Simulation summary

## hexagonal NbMoSi (P-62m)
DFT-r2SCAN results
cell volume per atom: 15.4 Å³ per atom